Computed values

cobalt metagermanate (CoGeO₃) (R32, no. 155), NM calculation; BEEF-vdW; DOS within ~0.4 eV of EF 0.752 states/eV per atom